Simulation summary

## orthorhombic BaSr$_3$O$_8$ (Pmm2)
DFT (r2SCAN) results
volume: 18.5 Å3/atom

## orthorhombic Ba$_2$Sr$_2$PdAu$_3$ (Pmm2)
MACE-MPA-0 (machine-learned potential) results
volume: 32.0 Å3/atom

## tetragonal PtCu$_5$ (P4/mmm)
r²SCAN+SOC results
volume: 12.1 Å3/atom

## rhombohedral V$_7$Co$_6$ (R-3m)
r²SCAN+rVV10 results
volume: 11.6 Å3/atom

## orthorhombic Lu$_6$PS$_4$ (Cmcm)
DFT (PBEsol) results
volume: 19.5 Å3/atom

## tetragonal CaMg$_2$CdSe$_4$ (I4/mmm)
DFT (r2SCAN) results
volume: 22.8 Å3/atom

## triclinic Cs$_2$Rb$_2$K$_4$PdPt$_3$Te$_8$ (P1)
DFT (PBEsol) results
volume: 33.9 Å3/atom

## monoclinic Cr$_2$Ti$_4$TaNbN$_8$ (C2/m)
DFT (PBEsol) results
volume: 9.4 Å3/atom

## tetragonal Ag$_2$CuPS$_4$ (I-4)
PET-OMAD-S+D3(BJ) (machine-learned potential) results
volume: 18.6 Å3/atom

## Al₂PrSi₂ (P3̄m1)
PET-OMat-S (machine-learned potential) results
volume: 21.4 Å3/atom

## La6Ga2BC (Cm)
DFT (PBEsol) results
volume: 25.8 Å3/atom

## tetragonal ZrTiSi (I4/mmm)
DFT (r2SCAN) results
volume: 17.6 Å3/atom

## Ta2MoMnRu2 (I4mm)
DFT (PBEsol) results
volume: 14.7 Å3/atom

## trigonal ZnCd$_5$O$_6$ (P31m)
B1WC results
volume: 15.2 Å3/atom

## SnInS2Br (P21/m)
rev-vdW-DF2 results
volume: 28.0 Å3/atom

## tetragonal DyCuOSe (P4/nmm)
DFT (PBEsol) results
remark: not the ground state
volume: 15.8 Å3/atom